NbOI₂-type NbOCl₂ monolayer, biaxial strain of +4%, optimized from a polar starting geometry | r2SCAN+rVV10 (remark: not checked against measurements) | lattice constant along the metal-oxygen chain axis: 4.020 Å | lattice constant along the halogen-bridged axis: 6.947 Å | thickness from atomic positions (z_max − z_min): 3.83 angstrom | metal dimerization (long minus short metal-metal distance across the halogen bridges): 0.918 Å | 2D polarization (in-plane): 228 pC/m | effective charge from the dipole moment per metal atom divided by its polar displacement: 8.5 e
CsCl-type ScCu, r2SCAN-relaxed structure | LAK + Boltzmann transport with a constant mean free path (remark: the same calculation in r2SCAN missed its lab check) | weak-field ordinary Hall coefficient at 295 K: 0.383 ×10⁻¹⁰ m³/C
perovskite-type SrTiO₃, (110) film clamped to the lattice of SrNbO3, space group Cc, pseudocubic axes a ≤ b | DFT (PBEsol) (remark: not checked against measurements; the cell is polar, so this may be a frozen ferroelectric's response; omits the quantum motion that keeps real SrTiO3 non-polar) | P_ion (formal charges): 29.1 μC/cm2
gas-phase ion-pair formation e⁻ + SiF4(py) → SiF4⁻ + pyridine⁺ + e⁻, py: pyridine | PBE0-D3(BJ)//ωB97X-D3(BJ) (remark: not checked against measurements) | thermodynamic energy threshold E_thr at 0 K: 9.57 eV
non-crystalline In–Ga–Zn oxide with [In]:[Ga]:[Zn] = 1:3:2, O atom (bonded to 1 In and 2 Ga at 1.84 to 2.21 Å), pristine, quenched model 4 | r2SCAN with semicore states (remark: such values missed their lab check; a learned potential made the glass) | C_Q(¹⁷O): 5.38 MHz
SiGe (F-43m) with Sb on 3.7% of the Si sites (8.7×10²⁰ cm⁻³), ordered alloy, periodic array of neutral dopants, at the undoped r2SCAN lattice, no spin-orbit coupling | HSE06 on r2SCAN geometries (remark: not checked against measurements) | VBM shift upon doping, with host-core alignment: -0.042 eV | Bloch spectral weight of the VB edge: 99 % | antimony character of the valence band edge: 3.6 % | ΔEC on doping (host-core aligned): -0.084 eV | retained spectral weight at the conduction band minimum (CBM): 99 % | Sb character of the CBM: 4.3 %
(Mg, Ti)-codoped w-GaN with Mg on 8.33% and Ti on 8.33% of cation sites, zero stress, one Ga₄₀Mg₄Ti₄N₄₈ SQS supercell, best unconstrained minimum-energy path found for switching 48 f.u. | r2SCAN+rVV10 (remark: not checked against measurements) | polarization reversal barrier: 102.4 meV per formula unit
TiI₄* dissociation to TiI₃* and I* on C54-phase TiSi₂(131) with mixed Si/Ti termination (indexed with a < b < c) | r2SCAN+rVV10//rev-vdW-DF2 (remark: this method puts whole depositions too far uphill) | surface reaction energy ΔE, each adsorbate in its own cell: -0.61 eV
gaseous Mo(cod)(CO)3⁺, doublet, cation of: tricarbonyl(1,5-cyclooctadiene)molybdenum | ωB97X-D3(BJ) | zero-point energy correction: 5.686 eV
Si–N bond cleavage by aqueous H₂PO₄⁻ in the silicon nitride cluster model Si(NH₂)₂(OH)-NHSiH₃, 3 added explicit waters, c(etchant) = 1 mol/L, along the associative path | PBE0-D3(BJ)/SMD//B3LYP-D4 (remark: this method missed its lab check; the vibrations don't confirm a saddle) | ΔG(separated reactants → Si-N cleavage TS3) at 25 °C: -2.2 kJ mol⁻¹
CH₂NCH on the Al/Co-terminated (110) surface of CoAl | rev-vdW-DF2 | Bader charge on the adsorbate (net): -1.12 e | work function shift on adsorption at 1 adsorbate per 0.91 nm²: -0.58 eV | highest harmonic wavenumber of the adsorbate: 3073 1/cm
bare Cu2O(111), ordered monolayer of the carboxylic acid C11H5F17O2 (R-COOH → RCOO* + H*, R = 1H,1H,2H,2H-perfluorodecyl, H* on a surface anion) | rev-vdW-DF2 (remark: not checked against measurements; a non-stoichiometric surface may be more stable; a small difference, which magnifies errors; at one density or more, includes a rearrangement of the surface; at one density or more, protons moved, so the layer isn't quite the equation's product) | energy change per molecule added on taking the packing density from 2.15 to 3.23 per nm² (negative if energy is released): -2.4 eV
Al(C₂H₅)₃Br on the Al/Sc-terminated (111) surface of Al₃Sc | rev-vdW-DF2 | Bader charge on the adsorbate (net): -0.86 e | work function shift on adsorption at 1 adsorbate per 1.16 nm²: 0.04 eV | highest harmonic wavenumber of the adsorbate: 2981 1/cm
monoclinic ZrO2 (space group P21/c), C on O's site next to a vacancy of O, charge -1, spin 1/2, on the O site with 4 Zr at a mean 2.21 Å and the O site with 3 Zr at a mean 2.09 Å, about C1 symmetry, nucleus: Zr with 7 O at 2.06 to 2.28 Å, 3.39 Å from the atom with the most spin | HSE06 hybrid DFT | site spin magnetisation (Voronoi-cell integration): 0.006 electrons | s contribution to the site's PAW-sphere spin magnetisation: 0.002 electrons | d contribution to the site's PAW-sphere spin magnetisation: 0.005 electrons
adsorbed molybdenum cluster of 3 atoms on clean GaAs(110), putative ground state, reactive adsorption included | r2SCAN+rVV10 (remark: this method missed its lab check; it reacts with the surface, and a lower structure may well be missing) | island binding energy per atom with respect to well-separated adatoms (> 0 if bound): 1.12 eV | E/atom above the bulk metal: 1.98 eV | Eb = (E_slab + n E_atom − E_cluster/slab)/n: 4.01 eV
interface of hexagonal close-packed titanium (0001) with face-centered cubic rhodium (111), bottom layer named first, 13:16 surface-cell coincidence, residual strain ≤ 0.8%, close-packed rows at 14° to those of the preceding crystal | r2SCAN meta-GGA (remark: this method missed its lab check; an idealized interface) | work of adhesion between lower titanium and upper rhodium: 5.43 J/m2
bare Ru(0001) slab, surface Ru atom (bonded to 9 Ru, and to F of the adsorbate; level with the adsorbate-free surface's top heavy atom) beside reacted SiMe3F (split into C2H6FSi (on Ru) and CH3 (on Ru)), adsorbate coverage of 0.99 per nm² | PBEsol ΔSCF on r2SCAN+rVV10 geometries (remark: its lab check passed, but had no case like this; other products may be lower) | Ru 3d5/2 binding energy (referenced to the Fermi level, calibrated to one measured line): 279.82 eV | Ru 3d5/2 BE shift from the substrate signal: -0.18 eV
underdense amorphous InGaZnO₄ of density 4.75 g/cm³, Ga atom (bonded to 4 O at 1.82 to 1.87 Å) (the lower in coupling of 2 such), pristine, quenched model 5 | LAK on r2SCAN geometries (remark: such values missed their lab check; a learned potential made the glass) | ⁷¹Ga quadrupolar coupling constant C_Q: -12.7 MHz
second transition state in the aqueous cleavage of the Si-O bond of Si(CH3)(OH)2-OSi(OH)3 (a cluster model of a low-k organosilicate) by OH⁻, 3 further explicit waters, etchant at 1 mol/L, associative path; at this point: Si-O breaks | ωB97M-V/SMD//B3LYP-D4 | Si-O Wiberg bond order (bond to the leaving group): 0.23 | central Si atomic charge (IAO): 1.79 e | IAO partial charge of the leaving oxygen atom: -1.03 e
reaction SiBr* → Br* + Si* on Mo/Si-terminated tetragonal MoSi2(110) | rev-vdW-DF2 (remark: not checked against measurements) | surface reaction energy ΔE, each adsorbate in its own cell: -0.43 eV
c-elemental silicon, Te on a lattice site, net charge: +1, unpaired electrons: 1 | r2SCAN meta-GGA (remark: sensitive to a small gap between the defect's levels) | on-site spring constant k_min of tellurium in the most compliant direction: 8.4 eV/Å² | middle eigenvalue of the on-site force-constant matrix of Te: 8.4 eV/Å² | maximum principal value of the onsite force-constant tensor Φii of the tellurium atom: 9.2 eV/Å²
amorphous In-Ga-Zn oxide (In:Ga:Zn = 1:1:4), O atom (bonded to 2 Ga and 1 Zn; 3.07 Å from the defect) at interstitial H (charge -1; as a hydroxyl; nearest metals Zn at 2.2 Å, Zn at 2.4 Å, Zn at 2.4 Å, Ga at 2.6 Å and In at 2.9 Å) | HSE06 on r2SCAN geometries (remark: such values missed their lab check; a learned potential made the glass; it may ionize in a larger cell; metals trap two of the electrons, and in HSE06 such forms are almost never as stable as charge +1) | C_Q(¹⁷O): 4.79 MHz
non-crystalline In–Ga–Zn oxide with [In]:[Ga]:[Zn] = 4:2:3, O atom (bonded to 1 In and 2 Ga at 1.87 to 2.09 Å), pristine, quenched model 4 | r2SCAN with semicore states (remark: such values missed their lab check; a learned potential made the glass) | C_Q(¹⁷O): 4.38 MHz
dissociation of RhO(hfac)* into RhO* and hfac* on Rh(111), hfac: hexafluoroacetylacetonate | RPBE//rev-vdW-DF2 | activation energy from the adsorbed reactant: 0.91 eV